| Compound | System | Functional | Remark | Result |
|---|---|---|---|---|
| non-crystalline In–Ga–Zn oxide with [In]:[Ga]:[Zn] = 3:2:1 | O atom (neighbours Zn at 2.09 Å (which has 4 O), In at 2.13 Å (6 O), In at 2.15 Å (5 O), In at 2.23 Å (6 O); 3.03 Å from the defect) at interstitial H (charge -1; as H on metal; nearest metals Zn at 1.7 Å, In at 2.0 Å, Ga at 3.0 Å, In at 3.3 Å and Zn at 3.4 Å) | HSE06 on r²SCAN geometries | such values missed their lab check; a learned potential made the glass; usually not the lowest form at this charge; includes a lasting rearrangement of the glass | NQCC C_Q for ¹⁷O 1.60 MHz; asymmetry parameter η of the electric field gradient tensor 0.65 |
| amorphous indium-gallium oxide (1:2 In:Ga) | O atom (bonded to 1 In and 2 Ga; 2.87 Å from the defect) at an O vacancy (charge 0; the missing O was bonded to 3 Ga; nearest metals Ga at 1.5 Å, Ga at 1.5 Å, Ga at 2.4 Å, Ga at 3.0 Å and Ga at 3.0 Å) | HSE06 on r²SCAN geometries | such values missed their lab check; a learned potential made the glass | NQCC C_Q for ¹⁷O 5.25 MHz |
| amorphous gallium-zinc oxide (5:1 Ga:Zn) | O atom (bonded to 2 Ga and 1 Zn at 1.79 to 1.97 Å), undefected host, quenched structure no. 8 | r²SCAN with semicore states | such values missed their lab check; a learned potential made the glass | NQCC C_Q for ¹⁷O 5.67 MHz |
| amorphous indium-zinc oxide (2:1 In:Zn) | O atom (bonded to 3 In at 2.15 to 2.19 Å), undefected host, quenched structure no. 7 | r²SCAN with semicore states | such values missed their lab check; a learned potential made the glass | NQCC C_Q for ¹⁷O 2.97 MHz |
| non-crystalline In–Ga–Zn oxide with [In]:[Ga]:[Zn] = 1:2:1 | O atom (bonded to 2 Ga and 1 Zn; 2.60 Å from the defect) at interstitial H (charge -1; as H on metal; nearest metals Ga at 1.5 Å, Zn at 2.3 Å, Ga at 3.1 Å, Ga at 3.2 Å and Ga at 3.2 Å) | LAK on r²SCAN geometries | such values missed their lab check; a learned potential made the glass; usually not the lowest form at this charge | NQCC C_Q for ¹⁷O 4.23 MHz |
| amorphous gallium-zinc oxide (2:1 Ga:Zn) | O atom (bonded to 1 Ga and 2 Zn; 3.15 Å from the defect) at interstitial H (charge -1; as H on metal; nearest metals Zn at 1.6 Å, Ga at 1.9 Å, Ga at 2.9 Å, Ga at 2.9 Å and Ga at 3.0 Å) | r2SCAN meta-GGA | such values missed their lab check; a learned potential made the glass; usually not the lowest form at this charge | NQCC C_Q for ¹⁷O 4.73 MHz; asymmetry parameter η of the electric field gradient tensor 0.54 |
| amorphous indium-gallium oxide (2:1 In:Ga) | O atom (bonded to 4 In at 2.09 to 2.46 Å), undefected host, quenched structure no. 6 | r²SCAN with semicore states | such values missed their lab check; a learned potential made the glass | NQCC C_Q for ¹⁷O -2.80 MHz |
| non-crystalline In–Ga–Zn oxide with [In]:[Ga]:[Zn] = 1:4:1 | O atom (bonded to 1 In and 2 Ga; 3.01 Å from the defect) at an O vacancy holding two H (charge +2; as one H on metal and a hydroxyl; the missing O was bonded to 1 In, 1 Ga and 1 Zn; nearest metals Ga at 2.0 Å, In at 2.2 Å, Zn at 2.2 Å, Ga at 3.2 Å and Ga at 3.8 Å) | LAK on r²SCAN geometries | such values missed their lab check; a learned potential made the glass | NQCC C_Q for ¹⁷O 4.78 MHz |